Simulation summary

According to r²SCAN with HSE06 band edges, interstitial Ge in ilmenite-type MgGeO3 (R-3) (in the growth that favours it most) (remark: further charges may be stable) has an E_f(q = +3, E_F = E_VBM) of -4.56 eV, an E_f(q = +2, E_F = E_VBM) of -1.44 eV and an E_f(q = +1, E_F = E_VBM) of 3.75 eV.

At the r²SCAN level, orthorhombic Mg8IrSn2 intermetallic (Immm, no. 71) shows an EFG tensor eigenvalue V_zz for Ir of -14.5 ×10²¹ V/m², an asymmetry parameter of the electric field gradient at Ir of 0.23, an absolute value of the nuclear quadrupole coupling constant of iridium of 287 MHz and a highest zero-field quadrupole resonance frequency of the Ir nuclei of 145 MHz.

According to r²SCAN, orthorhombic RhCuAuZn intermetallic (Pmmm, no. 47) has an EFG tensor eigenvalue V_zz for Au of 20.8 ×10²¹ V/m², an asymmetry parameter of the electric field gradient at Au of 0.29, an absolute value of the nuclear quadrupole coupling constant of gold of 276 MHz and a highest zero-field quadrupole resonance frequency of the Au nuclei of 140 MHz.

At the r²SCAN+U+rVV10 level, triclinic Co(CO3)(O2) (P1, no. 1) shows a cobalt 3d occupation number per atom of 7.2, a VBM-referenced center of mass of the occupied Co 3d partial DOS of -2.60 eV, a carbon 2p occupation number per atom of 1.4, a VBM-referenced center of mass of the occupied C 2p partial DOS of -6.50 eV, an oxygen 2p occupation number per atom of 4.4 and a VBM-referenced center of mass of the occupied O 2p partial DOS of -4.39 eV.

According to r²SCAN, the 193Ir Mössbauer spectrum of SrMg4Ir2 (P42/mnm) has a Mössbauer quadrupole splitting of iridium of 1.37 mm/s, an EFG tensor eigenvalue V_zz for Ir of 7.73 ×10²¹ V/m² and an asymmetry parameter of the electric field gradient at Ir of 0.99.

According to r²SCAN, a neutral Rh vacancy in CoFeRh4S8 (F-43m) (Rh-rich) (remark: ends as Co on Rh's site beside a vacancy of Co) has a defect formation energy of 1.59 eV.

At the r²SCAN shifted to the HSE06 gap level, trigonal potassium lithium bismuth fluoride KLiBiF6 (P-31c, no. 163) shows a long-wavelength birefringence of 0.125, a birefringence value (Δn) at λ = 589 nm of 0.142 and a direct absorption onset at α = 1 μm⁻¹ of 1.60 eV.

At the r²SCAN level, α-cristobalite gallium orthophosphate (at 300 K) shows a phonon frequency below which 90% of the heat is carried of 127 cm⁻¹.

At the r²SCAN level, the 193Ir Mössbauer spectrum of CaYIrGa (Amm2) shows a Mössbauer quadrupole splitting of iridium of 3.39 mm/s, an EFG tensor eigenvalue V_zz for Ir of 21.6 ×10²¹ V/m² and an asymmetry parameter of the electric field gradient at Ir of 0.30.

According to HSE, a B interstitial in monoclinic Na2BeB2O5 (C2/c, no. 15) (remark: further charges may be stable) has a charge-state transition level (+/3+) referenced to the VBM of 3.36 eV, a charge-state transition level (+/3+) under the CBM of 3.40 eV, a charge-state transition level (0/+) referenced to the VBM of 4.71 eV, a charge-state transition level (0/+) under the CBM of 2.05 eV, a charge-state transition level (-/0) referenced to the VBM of 4.94 eV and a charge-state transition level (-/0) under the CBM of 1.82 eV.

According to r²SCAN with HSE06 band edges, substitutional La on the Ba site in tetragonal barium strontium oxide Ba4SrO5 (I4/m, no. 87) (in the growth that favours it most) (remark: further charges may be stable) has a defect formation energy at mid-gap of -1.61 eV.

According to r²SCAN with HSE06 band edges, substitutional Au on the Hf site in monoclinic hafnium dioxide (in the growth that favours it most) has a defect formation energy at mid-gap of 2.39 eV.